Simulation summary

RuWO₄(1 0 0) slab [Cmmm, No. 65], 6.8 Å film
functional: GGA-PBEsol
surface energy: 1.27 J/m²

ZrTiSi4 [C2/m], (001) surface, 7.2 Å film
functional: PET-OMat-S (machine-learned potential)
surface energy: 1.56 J/m²

tantalum disilicide (TaSi₂) [Fddd, No. 70], (0 0 1) facet, 6.5 Å film
functional: PET-OMAD-S (machine-learned potential)
surface energy: 2.27 J/m²

In₅P₂AsSb₂(0 1 0) slab [Cm, No. 8], 8.7 Å film
functional: r2SCAN meta-GGA
surface energy: 0.52 J/m²

Sc3Al2N5 [C2/m], (100) surface, 8.8 Å film
functional: GGA-PBE
remark: doubtful: it includes the strain energy of another functional's geometry
surface energy: 3.27 J/m²

Mo₂P₂O(0001) slab [R3̄m, No. 166], 18.6 Å film
functional: GGA-PBE
remark: doubtful: it includes the strain energy of another functional's geometry
surface energy: 0.59 J/m²

YRu2P2 [I4/mmm], (100) surface, 10.0 Å film
functional: r²SCAN+SOC
remark: doubtful: it includes the strain energy of another functional's geometry
surface energy: 2.00 J/m²

rutile-type silica(1 0 0) slab, 4.2 Å film
functional: MS2
remark: doubtful: it includes the strain energy of another functional's geometry
surface energy: 1.32 J/m²
observed: SiO2 (amorphous): mean surface energy 0.26 J/m² (296 K, total surface energy, anhydrous, heat of solution)